Calculated properties

r2SCAN+U run on iron vanadate in #82 finished: 3d-projected electron count per Fe site in the occupied bands = 5.6, VBM-referenced center of mass of the occupied Fe 3d partial DOS = -4.89 eV, 3d-projected electron count per V site in the occupied bands = 2.9, VBM-referenced center of mass of the occupied V 3d partial DOS = -2.93 eV, 2p-projected electron count per O site in the occupied bands = 4.9, VBM-referenced center of mass of the occupied O 2p partial DOS = -1.94 eV
r2SCAN+rVV10 run on C9H6Cl4N4O2 in P-1 finished: 2p-projected electron count per N site in the occupied bands = 3.8, VBM-referenced center of mass of the occupied N 2p partial DOS = -5.69 eV, 3p-projected electron count per Cl site in the occupied bands = 5.0, VBM-referenced center of mass of the occupied Cl 3p partial DOS = -4.41 eV
r²SCAN run on Sr2CoScAsO3 in P4/nmm finished: 4p-projected electron count per As site in the occupied bands = 4.0, occupied As 4p band center relative to the Fermi level = -3.90 eV, 2p-projected electron count per O site in the occupied bands = 5.2, occupied O 2p band center relative to the Fermi level = -4.08 eV
r²SCAN run on Ru2MgP2 in #139 finished: 4d-projected electron count per Ru site in the occupied bands = 7.6, occupied Ru 4d band center relative to the Fermi level = -3.19 eV, 3p-projected electron count per P site in the occupied bands = 3.5, occupied P 3p band center relative to the Fermi level = -5.57 eV
r2SCAN+U run on MoCs3F8 in #36 finished: 5p-projected electron count per Cs site in the occupied bands = 6.0, VBM-referenced center of mass of the occupied Cs 5p partial DOS = -6.13 eV, 4d-projected electron count per Mo site in the occupied bands = 3.1, VBM-referenced center of mass of the occupied Mo 4d partial DOS = -5.20 eV, 2p-projected electron count per F site in the occupied bands = 5.6, VBM-referenced center of mass of the occupied F 2p partial DOS = -3.57 eV
r²SCAN run on CoFeZrGe2 in #119 finished: 4s-projected electron count per Ge site in the occupied bands = 1.3, occupied Ge 4s band center relative to the Fermi level = -10.04 eV, 4p-projected electron count per Ge site in the occupied bands = 3.2, occupied Ge 4p band center relative to the Fermi level = -4.17 eV
r2SCAN+rVV10 run on Sr8P5 in C2/m finished: 3p-projected electron count per P site in the occupied bands = 4.9, occupied P 3p band center relative to the Fermi level = -1.72 eV
r2SCAN+rVV10 run on SnMgSb2 in #122 finished: 5s-projected electron count per Sn site in the occupied bands = 1.4, VBM-referenced center of mass of the occupied Sn 5s partial DOS = -7.79 eV, 5p-projected electron count per Sn site in the occupied bands = 2.4, 5s-projected electron count per Sb site in the occupied bands = 1.7, VBM-referenced center of mass of the occupied Sb 5s partial DOS = -9.01 eV, 5p-projected electron count per Sb site in the occupied bands = 4.0
r²SCAN run on Sn2InCu2 in #15 finished: 5s-projected electron count per Sn site in the occupied bands = 1.6, occupied Sn 5s band center relative to the Fermi level = -7.03 eV, 5p-projected electron count per Sn site in the occupied bands = 2.6, occupied Sn 5p band center relative to the Fermi level = -2.97 eV
r²SCAN run on K3CaMg2H9 in P-3m1 finished: 3p-projected electron count per K site in the occupied bands = 6.0, VBM-referenced center of mass of the occupied K 3p partial DOS = -12.75 eV, 1s-projected electron count per H site in the occupied bands = 1.6, VBM-referenced center of mass of the occupied H 1s partial DOS = -1.34 eV
r²SCAN run on ZnP in #61 finished: 3d-projected electron count per Zn site in the occupied bands = 10, VBM-referenced center of mass of the occupied Zn 3d partial DOS = -7.50 eV, 3p-projected electron count per P site in the occupied bands = 4.2, VBM-referenced center of mass of the occupied P 3p partial DOS = -3.72 eV
r2SCAN+rVV10 run on AcCs4O4 in #12 finished: 2p-projected electron count per O site in the occupied bands = 5.0, VBM-referenced center of mass of the occupied O 2p partial DOS = -1.07 eV
r²SCAN run on RhTi4Hf in #12 finished: 5d-projected electron count per Hf site in the occupied bands = 3.2, occupied Hf 5d band center relative to the Fermi level = -1.95 eV, 3d-projected electron count per Ti site in the occupied bands = 2.9, occupied Ti 3d band center relative to the Fermi level = -1.45 eV, 4d-projected electron count per Rh site in the occupied bands = 8.3, occupied Rh 4d band center relative to the Fermi level = -3.53 eV
r2SCAN+U run on PuIn2Cs3Br9 in #12 finished: 5p-projected electron count per Cs site in the occupied bands = 6.0, occupied Cs 5p band center relative to the Fermi level = -9.00 eV, 5s-projected electron count per In site in the occupied bands = 1.6, occupied In 5s band center relative to the Fermi level = -3.68 eV, 5p-projected electron count per In site in the occupied bands = 1.2, 6d-projected electron count per Pu site in the occupied bands = 1.9
r²SCAN run on AlInTa4C2 in #187 finished: 3p-projected electron count per Al site in the occupied bands = 2.2, occupied Al 3p band center relative to the Fermi level = -3.52 eV, 2p-projected electron count per C site in the occupied bands = 3.2, occupied C 2p band center relative to the Fermi level = -5.38 eV
r2SCAN+rVV10 run on HfAg2RbCsTe4 in #3 finished: 5d-projected electron count per Hf site in the occupied bands = 3.0, 5s-projected electron count per Te site in the occupied bands = 1.8, VBM-referenced center of mass of the occupied Te 5s partial DOS = -10.69 eV, 5p-projected electron count per Te site in the occupied bands = 4.7, VBM-referenced center of mass of the occupied Te 5p partial DOS = -2.05 eV
r2SCAN+rVV10 run on InTbBa2Se5 in #36 finished: 4p-projected electron count per Se site in the occupied bands = 4.9, VBM-referenced center of mass of the occupied Se 4p partial DOS = -1.59 eV
r2SCAN+U run on Na3VSi4O11·H2O in P-1 finished: 3d-projected electron count per V site in the occupied bands = 3.1, VBM-referenced center of mass of the occupied V 3d partial DOS = -2.16 eV, 1s-projected electron count per H site in the occupied bands = 0.4, VBM-referenced center of mass of the occupied H 1s partial DOS = -8.95 eV, 3p-projected electron count per Si site in the occupied bands = 0.9, VBM-referenced center of mass of the occupied Si 3p partial DOS = -6.64 eV
r²SCAN run on RbZr2(PO4)3 in R-3c finished: 2p-projected electron count per O site in the occupied bands = 5.0, VBM-referenced center of mass of the occupied O 2p partial DOS = -2.63 eV
r²SCAN run on Mn4Co8GaSi3 in R-3m finished: 3d-projected electron count per Mn site in the occupied bands = 5.8, occupied Mn 3d band center relative to the Fermi level = -2.40 eV, 3d-projected electron count per Co site in the occupied bands = 8.0, occupied Co 3d band center relative to the Fermi level = -2.04 eV, 4s-projected electron count per Ga site in the occupied bands = 1.2, occupied Ga 4s band center relative to the Fermi level = -7.74 eV
r2SCAN+rVV10 run on LaCsGeSe4 in #4 finished: 5p-projected electron count per Cs site in the occupied bands = 6.0, VBM-referenced center of mass of the occupied Cs 5p partial DOS = -7.83 eV, 5d-projected electron count per La site in the occupied bands = 1.7, 4f-projected electron count per La site in the occupied bands = 0.2, VBM-referenced center of mass of the occupied La 4f partial DOS = -1.04 eV, 4s-projected electron count per Ge site in the occupied bands = 1.2
r²SCAN run on Sm2Pd2Pb in P4/mbm finished: 5d-projected electron count per Sm site in the occupied bands = 2.1, occupied Sm 5d band center relative to the Fermi level = -2.47 eV, 4d-projected electron count per Pd site in the occupied bands = 9.3, occupied Pd 4d band center relative to the Fermi level = -3.35 eV, 6s-projected electron count per Pb site in the occupied bands = 1.6, occupied Pb 6s band center relative to the Fermi level = -8.89 eV
r²SCAN run on AgPd2Sb in #225 finished: 5p-projected electron count per Sb site in the occupied bands = 3.4, occupied Sb 5p band center relative to the Fermi level = -4.17 eV
r²SCAN run on CuYbGe in #194 finished: 5d-projected electron count per Yb site in the occupied bands = 2.0, occupied Yb 5d band center relative to the Fermi level = -3.40 eV, 4f-projected electron count per Yb site in the occupied bands = 13.6, occupied Yb 4f band center relative to the Fermi level = -0.73 eV, 3d-projected electron count per Cu site in the occupied bands = 9.7, occupied Cu 3d band center relative to the Fermi level = -3.14 eV